{"compound": "the reaction SiH4* → SiH3* + H* on Si-terminated tetragonal WSi2(112) precovered with 4.8 CH3 per nm²", "system": "1.24 nm² cell", "method": "harmonic transition-state theory on optB88-vdW//rev-vdW-DF2", "remark": "the same calculation in rev-vdW-DF2 missed its lab check on clean surfaces' barriers; the saddle is mainly another motion than the bond's breaking", "base-10 logarithm of the forward reaction rate constant in s⁻¹ at 200 °C": 2.0, "base-10 logarithm of the forward reaction rate constant in s⁻¹ at 300 °C": 3.4, "base-10 logarithm of the forward reaction rate constant in s⁻¹ at 400 °C": 4.5, "log10 of the site-normalized backward rate constant in s⁻¹ at unit coverages, 300 °C": 4.6, "log10(reaction probability per collision from the gas) at 300 °C, site blocking by the layer ignored": -8.6}
{"compound": "reaction Ir(CH2CHCHCH2)(Cp)* → Ir(cyclo[CCHCHCHCH])(CH2CHCHCH2)* + H* on Ir(211) precovered with 7.7 CO per nm²", "system": "1.82 nm² cell", "method": "harmonic transition-state theory on optB88-vdW//rev-vdW-DF2", "remark": "the same calculation in rev-vdW-DF2 missed its lab check on clean surfaces' barriers; may be too fast, as any rise to the separated fragments isn't counted", "base-10 logarithm of the forward reaction rate constant in s⁻¹ at 200 °C": 2.2, "base-10 logarithm of the forward reaction rate constant in s⁻¹ at 300 °C": 4.1, "base-10 logarithm of the forward reaction rate constant in s⁻¹ at 400 °C": 5.4, "log10(reaction probability per collision from the gas) at 300 °C, site blocking by the layer ignored": 0.0}
{"compound": "the reaction HCOOH* → COOH* + H* on Rh(100)", "method": "harmonic transition-state theory on r²SCAN+rVV10//rev-vdW-DF2", "remark": "the same calculation in rev-vdW-DF2 missed its lab check on barriers", "base-10 logarithm of the forward reaction rate constant in s⁻¹ at 200 °C": 11.8, "base-10 logarithm of the forward reaction rate constant in s⁻¹ at 300 °C": 11.7, "base-10 logarithm of the forward reaction rate constant in s⁻¹ at 400 °C": 11.7, "log10 of the site-normalized backward rate constant in s⁻¹ at unit coverages, 300 °C": 3.0, "log₁₀ of the surface reaction probability per collision from the gas phase at 300 °C": 0.0}
{"compound": "reaction Al(N(CH3)2)2(EtCp)* → Al(N(CH3)2)(EtCp)* + N(CH3)2* on Al-terminated NiAl(100)", "method": "harmonic transition-state theory on RPBE//rev-vdW-DF2", "remark": "an adsorbate's ring lies on the surface, and has nearly left its metal", "base-10 logarithm of the forward reaction rate constant in s⁻¹ at 200 °C": 5.7, "base-10 logarithm of the forward reaction rate constant in s⁻¹ at 300 °C": 7.1, "base-10 logarithm of the forward reaction rate constant in s⁻¹ at 400 °C": 8.1, "log10 of the site-normalized backward rate constant in s⁻¹ at unit coverages, 300 °C": 3.1}
{"compound": "SiCl2F* → SiCl2* + F* on Co/Si-terminated CoSi2(110)", "method": "harmonic transition-state theory on r²SCAN+rVV10//rev-vdW-DF2", "remark": "the same calculation in rev-vdW-DF2 missed its lab check on barriers", "base-10 logarithm of the forward reaction rate constant in s⁻¹ at 200 °C": 7.7, "base-10 logarithm of the forward reaction rate constant in s⁻¹ at 300 °C": 8.6, "base-10 logarithm of the forward reaction rate constant in s⁻¹ at 400 °C": 9.2, "log10 of the site-normalized backward rate constant in s⁻¹ at unit coverages, 300 °C": 10.8}
{"compound": "BH2OC(CH3)(CHC(CH3)(O))(ads) → BHOC(CH3)(CHC(CH3)(O))(ads) + H(ads) on Mo(110)", "method": "harmonic transition-state theory on rev-vdW-DF2", "remark": "this method missed its lab check on barriers; a lower, chelated state may have been missed", "base-10 logarithm of the forward reaction rate constant in s⁻¹ at 200 °C": 11.0, "base-10 logarithm of the forward reaction rate constant in s⁻¹ at 300 °C": 11.6, "base-10 logarithm of the forward reaction rate constant in s⁻¹ at 400 °C": 12.0}
{"compound": "the reaction SiH3N(C(CH3)(NCH(CH3)2))(CH(CH3)2)* → iPr-amd* + SiH3* on Ni/Si-terminated NiSi(010) (axes b < a < c)", "system": "iPr-amd: N,N'-diisopropylacetamidinate", "method": "harmonic transition-state theory on rev-vdW-DF2", "remark": "this method missed its lab check on barriers; a lower, chelated state may have been missed; the surface itself rearranges; the barrier may be too low, as DFT didn't follow the whole path", "base-10 logarithm of the forward reaction rate constant in s⁻¹ at 200 °C": 4.6, "base-10 logarithm of the forward reaction rate constant in s⁻¹ at 300 °C": 6.3, "base-10 logarithm of the forward reaction rate constant in s⁻¹ at 400 °C": 7.5}
{"compound": "elementary step HCOOH* ⟶ HCOO* + H* on a Ru(0001) surface precovered with 4-isopropyltoluene at 0.6 nm⁻²", "system": "1.59 nm² cell, cymene: p-cymene", "method": "harmonic transition-state theory on RPBE//rev-vdW-DF2", "base-10 logarithm of the forward reaction rate constant in s⁻¹ at 200 °C": 11.4, "base-10 logarithm of the forward reaction rate constant in s⁻¹ at 300 °C": 11.8, "base-10 logarithm of the forward reaction rate constant in s⁻¹ at 400 °C": 12.0, "log10 of the site-normalized backward rate constant in s⁻¹ at unit coverages, 300 °C": 4.0}